Computed values

Compound, Space group, System, Theory, Refractive index at 355 nm (for photon energies below the direct gap), Optical birefringence at λ = 355 nm (provided ħω is below the direct bandgap)
BAsO3, #33, "gap: HSE06, wavelength: 355, thickness: 500", "r²SCAN with independent particles and HSE06's gap, at 355 nm", 1.71, 0.145